compound & space group & functional & volume-normalized absorption cross section of a small nanosphere in water (400–700 nm) [μm²/μm³] & volume-normalized absorption cross section of a small nanosphere in water (700–1350 nm) [μm²/μm³] \\
\hline
Ti8FeZn3 & P4/mmm & r2SCAN meta-GGA & 13 & 3.8 \\
HfNi2As & P63/mmc & r2SCAN meta-GGA & 11 & 5.6 \\